Calculations on N on Si's site with added H near the interface of SiO2 on Si0.75Ge0.25(001) strained to Si (2.4 Å into the Si0.75Ge0.25 from interface 1) with hybrid DFT (HSE06) (remark: one site in one model; shallow levels aren't counted; includes a wider rearrangement of the stack) yield a stable charge with the Fermi level at the VBM of Si0.75Ge0.25 of 0.00 e and a stable charge with the Fermi level at the CBM of Si0.75Ge0.25 of -1 e.
Calculations on Te on Si's site near the interface of pseudomorphic Si0.75Ge0.25 on Si(001) (2.1 Å into the Si0.75Ge0.25 from interface 1, at a site bonded to 4 Si) with HISS (remark: one site in one model; shallow levels aren't counted; includes a wider rearrangement of the stack) yield a stable charge with the Fermi level at the VBM of Si0.75Ge0.25 of 2 e and a stable charge with the Fermi level at the CBM of Si0.75Ge0.25 of 0.00 e.
Calculations on an O vacancy with added N near the interface of HfO2/SiO2 on Si0.75Ge0.25(001) strained to Si (0.1 Å into the amorphous SiO2 from interface 1, the upper (001) face of Si0.75Ge0.25 against SiO2) with TASK (remark: one site in one model; shallow levels aren't counted) yield a stable charge with the Fermi level at the VBM of Si0.75Ge0.25 of 0.00 e and a stable charge with the Fermi level at the CBM of Si0.75Ge0.25 of -1 e.